Task: estimate the hybrid DFT (HSE06) result for H interstitial near the amorphous HfO$_{2}$/amorphous InGaZn$_{4}$O$_{7}$ interface (on the a-HfO$_{2}$ side, 1.8 Å from interface 1, bonds: 1 O at charge +1, 1 Ga and 1 Zn at charge -1) (remark: one site in one model; shallow levels aren't counted).
Answer: only stable charge state within the gap of amorphous InGaZn$_{4}$O$_{7}$ 1 e

Task: estimate the hybrid DFT (HSE06) result for Hf on Zn's site near the interface of amorphous Al2O3 on amorphous InGaZn4O7 (2.3 Å into the amorphous InGaZn4O7 from interface 1) (remark: one site in one model; shallow levels aren't counted).
Answer: only stable charge state within the gap of amorphous InGaZn$_{4}$O$_{7}$ 2 e